Simulation summary

zinc blende GaN with Li on 12.5% of the cation sites and Si on 25% of the cation sites, stress-free, one quasi-random Ga30Si12Li6N48 cell by LDA (remark: not checked against measurements) -> unit-cell dimension a 4.371 Å
Pca2₁ Hf0.25Zr0.75O2 with 3.12% Si on the cation sites, stress-free, one quasi-random Zr24Hf7SiO64 cell by PBEsol (remark: not checked against measurements) -> unit-cell dimension a 5.261 Å, unit-cell parameter b 5.027 Å, lattice constant c 5.051 Å
calcium-doped ZrO2 in the polar Pca2_1 phase, Ca on 6.25% of cation sites with compensating V_O on 3.12% of O sites, (001) film at +2% biaxial strain, one quasi-random Zr30Ca2O62 cell by PBEsol (remark: not checked against measurements; the polar phase is strongly distorted) -> unit-cell dimension a 5.310 Å, unit-cell parameter b 5.180 Å, lattice constant c 5.063 Å
sphalerite-structure ZnS:Ca (4.17 at.% of cations), stress-free, one quasi-random Zn46Ca2S48 cell by r2SCAN (remark: not checked against measurements) -> unit-cell dimension a 5.426 Å
180° domain wall on the (11-20) plane in wurtzite Al0.833Mg0.083Hf0.083N, the armchair inversion boundary, one random arrangement of 240 sites by r2SCAN+rVV10 -> lattice parameter a of a single domain 3.169 Å, single-domain lattice constant c 5.007 Å
layered hexagonal (held flat) Al0.75Sc0.25N with Si on 2.08% of the cation sites and C on 2.08% of the anion sites, stress-free, one quasi-random Al35Sc12SiCN47 cell by LDA (remark: not checked against measurements) -> unit-cell dimension a 3.370 Å, lattice constant c 4.214 Å
anatase TiO2 co-doped with 4 Zn and 8 Sb on Ti sites per 12 formula units, lowest arrangement found, stress-free, space group Cm, the ideal anatase cell's axes a ≤ b by PBEsol (remark: not checked against measurements) -> length of lattice vector a 3.946 Å, b lattice parameter 3.967 Å, lattice parameter c 9.875 Å, V_cell/Z 38.65 Å3, max. cell-angle deviation from 90° 0.2 deg
magnesium and tungsten co-doped zinc blende AlN, 6.25 at.% Mg and 2.08 at.% W on the cation sublattice, stress-free, one quasi-random Al44Mg3WN48 cell by LDA (remark: not checked against measurements) -> unit-cell dimension a 4.370 Å